compound & space group & case & functional & volume [Å³ per atom] \\
\hline
orthorhombic Cl4Li2Mg & Cmmm & - & AM05 & 20.0 \\
trigonal Hf4Se8Te2Ti & P3m1 & - & rev-vdW-DF2 & 25.2 \\
Ag6CdIn & P4/mmm & - & HSE06 & 18.5 \\
hexagonal Al2B6Mg & P6/mmm & - & LDA & 8.5 \\
Li4Sr4As3P & Pm & at 2 GPa & BEEF-vdW & 22.1 \\
monoclinic AgCu2In5 & Cm & - & PET-OMAD-S (machine-learned potential) & 20.1 \\
trigonal MgPb3S6Sn2 & P3m1 & -1% (0001) biaxial strain & SG4 & 23.3 \\
tetragonal CoPbRh2 & I4/mmm & - & vdW-DF2 & 17.2 \\
monoclinic MoPt4W & C2/m & -0.8% (100) biaxial strain & EAM (force field) & 15.6 \\
monoclinic Al5Co2PtRh2 & C2/m & - & PET-OMat-S (machine-learned potential) & 13.1 \\
tetragonal GeNi6Si & P4/mmm & +1% axial strain in the [100] direction & OFR2 & 10.7 \\
chalcopyrite CdSiAs2 & I-42d & - & PET-MAD-S 1.6 (machine-learned potential) & 24.0 \\